r²SCAN run on trigonal W3Re3Si2N6 in P3m1 finished: atomic volume = 11.3 Å^3/atom
r²SCAN run on orthorhombic CuNiMnO4 in Imma finished: net magnetic moment μ = 0.57 μ_B/atom